{"formula": "aqueous cleavage of the Si-O bond of Si(OH)2(O⁻)-OSiH3 (a cluster model of SiO2 in an alkali) by H3PO4", "case": "3 further explicit waters, etchant at 1 mol/L, associative path", "xc": "ωB97M-V/SMD//B3LYP-D4", "remark": "this method missed its lab check; the change with temperature is unreliable", "Gibbs energy of activation at 80 °C taken as the largest increase from the reactants or any preceding minimum [kJ/mol]": 66.1, "decadic logarithm of the Eyring–Polanyi rate per bond in s⁻¹ at 80 °C with etchant at 1 mol dm⁻³": 3.1, "Gibbs energy of activation at 160 °C taken as the largest increase from the reactants or any preceding minimum [kJ/mol]": 68.8, "decadic logarithm of the Eyring–Polanyi rate per bond in s⁻¹ at 160 °C with etchant at 1 mol dm⁻³": 4.7}
{"formula": "the asymmetric 83° grain boundary (1 0 -1)/(-3 3 -2) in C11b MoSi2", "xc": "DFT-r2SCAN", "largest void radius, taken to atomic centers with no atomic radius subtracted [Å]": 2.10}
{"formula": "dissociative ionization of gaseous CrO₂Cl(NH₂) to CrO₂Cl⁺ + NH₂ + 2e⁻ by electron impact", "xc": "CCSD(T)//ωB97X-D3(BJ)", "remark": "not checked against measurements; some of this molecule's thresholds have a large triples correction", "Eth (thermochemical, 0 K) [eV]": 13.52}
{"formula": "isolated system of one neutral rhenium atom and one neutral mercury atom", "case": "lowest electronic state found", "xc": "scalar-relativistic r²SCAN", "highest occupied orbital eigenvalue εH at 0.45 Å [eV]": -3.40, "highest occupied orbital eigenvalue εH at 0.5 Å [eV]": -3.87, "highest occupied orbital eigenvalue εH at 0.6 Å [eV]": -4.37, "highest occupied orbital eigenvalue εH at 0.7 Å [eV]": -4.92, "highest occupied orbital eigenvalue εH at 0.8 Å [eV]": -4.77, "highest occupied orbital eigenvalue εH at 0.9 Å [eV]": -4.78}